Simulation summary

We ran r2SCAN+rVV10 on Mo(C6H6)2 adsorbed on bare W(110) (coverage 0.88 per nm², intact) (remark: this method missed its lab check; partly dissociated, with a bond stretched by over 18%) and found that its adsorption energy (negative if bound) is -3.88 eV.
When an ordered monolayer of the alcohol C12H26O (R-OH → RO* + H*, R = dodecyl, H* on a surface anion) on bare (-111)-oriented monoclinic ZrO2 surface (packing density 4.51 molecules/nm², 2 per supercell) is calculated with rev-vdW-DF2 (remark: this kind of calculation missed its lab check; protons moved, so the layer isn't quite the equation's product), the monolayer thickness (from the uncoated surface's top atom to the molecules', not counting H) is 12.5 Å.
We ran RPBE//r2SCAN+rVV10 on the etch step *MoO2F + *F → MoO2F2(g) (the Mo is an adatom, and takes F from the terrace) on Mo(110) bearing 3.6 terrace F per nm² (surface unit cell of 1.12 nm²) (remark: not checked against measurements; the initial surface has a lower form) and found that its reaction energy (to the separated products) is 2.26 eV, its reaction energy (to the adsorbed products, before desorption) is 0.05 eV and its reaction energy (to the adsorbed product in its lowest form found) is -0.21 eV.
We ran LDA on yttrium-doped Hf0.5Zr0.5O2, antipolar orthorhombic phase (Pbca), 6.25% of cation sites doped, 1.56% of oxygen sites vacant as compensation (ε_xx = ε_yy = +1% referred to the polar phase's (111) plane, this phase's own lowest-energy orientation, one SQS realization, Hf15Zr15Y2O63) (remark: not checked against measurements) and found that its energy relative to the polar Pca21 film is -11.1 meV per formula unit.
When the gas-phase electron-impact dissociative ionization OBr2 + e⁻ → Br⁺ + BrO + 2e⁻ is calculated with r2SCAN-D4//ωB97X-D3(BJ) (remark: not checked against measurements), the thermochemical threshold energy at 0 K is 13.01 eV.
We ran r2SCAN+rVV10 on the band of the C-C stretch of CH bonded to two C and Hf (mixed with the skeletal bend at Hf bonded to five C, N and two O; the lower in wavenumber of 2 such; one mode per cell) at the reacting site after the step O-H* + O-Hf(C5H5)(NMe2)2* → (O)2Hf(C5H5)(NMe2)* + HNMe2 (earlier: HfCp(NMe2)3 binds at O-H and loses NMe2 as HNMe2) on amorphous SiO2 surface model (OH coverage = 4.1 nm⁻²) (1.5 nm² supercell) (remark: such values missed their lab check in r2SCAN+rVV10; one small patch, and a learned potential made the glass; the product may have lower forms) and found that its harmonic wavenumber is 1148 cm-1 and its harmonic wavenumber with D in place of H is 1089 cm-1.
When the gas-phase reaction HfCl3(NEt2) → HfCl3(NHEt) + C2H4 is calculated with PBE0-D3(BJ), the magnitude of the transition state's imaginary frequency is 683 cm-1, the C-H distance in the transition state (breaking bond) is 1.847 Å, the N-C distance in the transition state (breaking bond) is 1.581 Å and the N-H distance in the transition state (forming bond) is 1.107 Å.
When a surface Zn atom (bonded to 3 O, and to O of the adsorbate; 0.7 Å below the adsorbate-free surface's top heavy atom; one of 3 alike) beside reacted Si(OEt)4 (split into C6H15O3Si (on O and Zn) and C2H5O (on Zn)) on bare a-InGaZnO4 surface (areal coverage of 0.86 per square nanometer) is calculated with r2SCAN+rVV10 (remark: one small patch, and a learned potential made the glass; other products may be lower), the shortest bond length Zn-O is 1.88 Å, the longest bond length Zn-O is 2.05 Å and the bond length Zn-O (to the adsorbate) is 1.93 Å.
We ran rev-vdW-DF2//r2SCAN+rVV10 on the reaction HfCp(OMe)3 → C8H13HfO3* + H* (by C-H scission; HfCp(OMe)3 = (cyclopentadienyl)trimethoxohafnium) at a full inhibitor layer of aniline (bound by aniline → C6H6N* + ½ H2; 1.9 per nm²), less one molecule per cell, on bare (0001) face of ruthenium (1.57 nm² surface unit cell) (remark: not checked against measurements) and found that its transition-state energy (relative to the separated reactants) is -1.03 eV, its activation barrier (from the adsorbed state) is 0.34 eV, its shift of the transition-state energy by the inhibitor (inhibited less uninhibited surface, each at its best site) is 0.81 eV and its reaction energy (from the separated reactants to the adsorbed products) is -2.07 eV.
We ran PBEsol on r2SCAN+rVV10 geometries on an unsupported 5-cation-layer HfO2 (101) slab cleaved from the tetragonal P42/nmc phase (3.6 × 3.6 × 5.2 Å cell setting, bare surfaces, lateral lattice parameters relaxed, areas from the unrelaxed slab) (remark: not checked against measurements) and found that its energy of the crystal that it was cut from relative to the bulk monoclinic (P21/c) phase is 134.8 meV per cation.
When Ir(CO)3(g) dissociating to Ir(CO)2(g) and CO(g) is calculated with B2GP-PLYP-D3(BJ)//ωB97X-D3(BJ) (remark: not checked against measurements), the bond dissociation energy at 0 K is 1.52 eV.
We ran r2SCAN+rVV10//rev-vdW-DF2 on RhCp(CO)2 adsorbed on Rh(111) precovered with 5.1 H per nm² (1.57 nm² surface supercell) (remark: the same calculation in rev-vdW-DF2 missed its lab check on clean surfaces; the slab's lower magnetic state isn't used) and found that its adsorption energy (negative if bound) is -3.62 eV.
When one Ar atom in a-Si3N4 is calculated with r2SCAN+rVV10 (remark: not checked against measurements; a learned potential made the glass; in some cells a lower path may be missing, or the gas only turns or shifts at the saddle, or counted from a lower form of the glass), the barrier to permeation (highest point of the easiest path through the glass, relative to the free gas, median over 5 cells) is 7.23 eV, the barrier to permeation with zero-point energy (highest point of the easiest path through the glass, relative to the free gas, median over 5 cells) is 7.27 eV, the barrier to diffusion (highest point of the easiest path through the glass, relative to the lowest site, median over 5 cells) is 6.11 eV and the barrier to diffusion with zero-point energy (highest point of the easiest path through the glass, relative to the lowest site, median over 5 cells) is 6.11 eV.
When aqueous [NbOF4(H2O)]⁻ (distorted octahedral, singlet) is calculated with B3LYP-D4/C-PCM with no outer waters, the O-H bond length of the most positive H is 0.971 Å, the zero-point energy is 90.2 kJ/mol and the coordination number of Nb is 6.
When wurtzite AlN with Sc on 16.7% of the cation sites ((0001) film at -1% biaxial strain, one quasi-random Al40Sc8N48 cell) is calculated with r2SCAN+rVV10, the mean Bader charge of Al is 2.50 e, the mean Bader charge of Sc is 1.88 e and the mean Bader charge of N is -2.40 e.
When a silicon dangling bond back-bonded to three carbon atoms near the interface of SiO2 with the (11-20) face of 4H-SiC (0.8 Å into the 4H-SiC from interface 2, total charge 0, reaction: Si-H → bare Si + H in a nearby bond) is calculated with HISS (remark: one path at one site in one model; the bonds that change differ from those named; an end point may not be fully relaxed; the path dips below its end; the same calculation in HSE06 missed its lab check), the reaction energy (final less initial state) is 3.09 eV.
Experimentally, ScRu2 (P63/mmc) has a = 5.195, c = 8.525 Å (MgZn2 type (C14)). We ran RPBE on C14 ScRu2 and found that its lattice constant a is 5.166 Å and its lattice constant c is 8.6723 Å.
When *HCO → *CH + *O on the Al/Rh-terminated RhAl(110) facet is calculated with RPBE//rev-vdW-DF2 (remark: not checked against measurements), the reaction energy (each species adsorbed separately) is 0.11 eV.
When the aqueous cleavage of the Si-O bond of Si(CH2SiH3)(OH)2-OSiH3 (a cluster model of a low-k film or a silane's monolayer) by HF (3 additional explicit water molecules, 1 M etchant, associative mechanism) is calculated with ωB97M-V/SMD//B3LYP-D4 (remark: this method missed its lab check), the gas-phase electronic part of the Gibbs energy barrier at 25 °C is 30.3 kJ/mol, the continuum solvation part of the Gibbs energy barrier at 25 °C is -31.7 kJ/mol, the zero-point part of the Gibbs energy barrier at 25 °C is 6.4 kJ/mol, the thermal enthalpy part of the Gibbs energy barrier at 25 °C is -3.6 kJ/mol and the entropic (-TΔS) part of the Gibbs energy barrier at 25 °C is 60.0 kJ/mol.
We ran harmonic transition-state theory on r2SCAN+rVV10//rev-vdW-DF2 on the reaction CHNH* → CNH* + H* on Cu(111) (remark: the same calculation in rev-vdW-DF2 missed its lab check on barriers) and found that its log10 of the forward rate constant in s⁻¹ (200 °C) is 4.8, its log10 of the forward rate constant in s⁻¹ (300 °C) is 6.4, its log10 of the forward rate constant in s⁻¹ (400 °C) is 7.5 and its log10 of the backward rate constant in s⁻¹ (300 °C, per site at unit coverages) is 5.2.
We ran r2SCAN+rVV10//rev-vdW-DF2 on an adlayer of CH3CH(CH3)O on Al-terminated γ-TiAl(110) (1.37 nm² cell) (remark: not checked against measurements; the slab's lower magnetic state isn't used) and found that its mean formation energy per adsorbate (0.7 per nm², against CH4(g), H2O(g) and H2(g)) is 0.83 eV, its mean formation energy per adsorbate (1.5 per nm², against CH4(g), H2O(g) and H2(g)) is 0.85 eV, its mean formation energy per adsorbate (2.2 per nm², against CH4(g), H2O(g) and H2(g)) is 0.86 eV, its mean formation energy per adsorbate (2.9 per nm², against CH4(g), H2O(g) and H2(g)) is 0.90 eV, its mean formation energy per adsorbate (3.7 per nm², against CH4(g), H2O(g) and H2(g)) is 0.88 eV and its mean formation energy per adsorbate (4.4 per nm², against CH4(g), H2O(g) and H2(g)) is 0.88 eV.
When La–Ga co-doped polar o-phase ZrO2 (Pca2_1) with La on 3.12% and Ga on 3.12% of cation sites, compensated by vacancies on 1.56% of O sites (zero stress, one Zr30LaGaO63 special quasirandom structure (SQS)) is calculated with LDA (remark: not checked against measurements), the mean optical permittivity is 5.48.
When polar orthorhombic (Pca21) ZrO2 with Gd on 6.25% of the cation sites and compensating vacancies on 1.56% of the O sites ((111) film at +2% biaxial strain, one quasi-random Zr30Gd2O63 cell, uniform polarization reversal through the tetragonal structure) is calculated with HSE06 on r2SCAN+rVV10 geometries (remark: the tetragonal structure is distorted; 4f levels left out), the calculated band gap (at the transition state) is 5.23 eV.
We ran scalar-relativistic r2SCAN on an isolated neutral Br–Te atom pair (lowest electronic state found, positive when Te carries the partial positive charge) and found that its dipole moment (0.7 Å apart) is -2.03 D, its dipole moment (0.8 Å apart) is -2.36 D, its dipole moment (0.9 Å apart) is -2.03 D, its dipole moment (1 Å apart) is -1.99 D, its dipole moment (1.1 Å apart) is -2.09 D and its dipole moment (1.2 Å apart) is -2.20 D.